Task: estimate the LDA result for a two-dimensional crystal of AgSbBr4 (space group P2/m, #10) (2 layers).
Answer: orientationally averaged effective hole mass (harmonic average) 1.309 m_0

Q: What does LAK give for a two-dimensional crystal of ZrSn3Se8 (space group P-3m1, #164) (2 layers)?
A: The orientationally averaged effective hole mass (harmonic average) is 0.514 m_0.

Q: What does LDA (VWN) give for TlInTe5 (space group I-4)?
A: The orientationally averaged effective hole mass (harmonic average) is 0.196 m_0.

Q: What does GGA-PBEsol give for CaTe2 (space group Pa-3)?
A: The orientationally averaged effective hole mass (harmonic average) is 0.841 m_0.

Q: What does GGA-PBEsol give for LaYTaNbO8 (space group C2, #5)?
A: The orientationally averaged effective hole mass (harmonic average) is 1.814 m_0 and the mixing energy relative to LaYNb2O8 and LaYTa2O8 in the C2 structure is 0.697 meV atom⁻¹.

Q: What does BLYP give for Mg3ZnSi4N8 (space group P1, #1)?
A: The orientationally averaged effective hole mass (harmonic average) is 1.287 m_0 and the mixing energy relative to ZnSiN2 and MgSiN2 in the Pna21 structure is -2.187 meV atom⁻¹.

Task: estimate the LAK result for a sheet of 3R-MoS2 (space group R3m) (2 layers).
Answer: orientationally averaged effective hole mass (harmonic average) 1.024 m_0

Q: What does PBE+D3 give for a two-dimensional crystal of Ga2SeS (space group P3m1, #156) (1 layer)?
A: The orientationally averaged effective hole mass (harmonic average) is 3.149 m_0.

Task: estimate the GGA-PBEsol result for SnPtS4 (space group P2/m, #10).
Answer: orientationally averaged effective hole mass (harmonic average) 0.467 m_0

Q: What does GGA-PBEsol give for AlInGaAs3 (space group Cc, #9)?
A: The orientationally averaged effective hole mass (harmonic average) is 0.102 m_0 and the mixing energy relative to In2GaAs3 and Al2GaAs3 in the Imm2 structure is 1.153 meV atom⁻¹.

Q: What does GGA-PBE give for NaLiTa2O6 (space group R3, #146)?
A: The orientationally averaged effective hole mass (harmonic average) is 2.788 m_0.

Q: What does GGA-PBE give for SnGeW2O10 (space group Pm) (remark: doubtful)?
A: The orientationally averaged effective hole mass (harmonic average) is 4.517 m_0.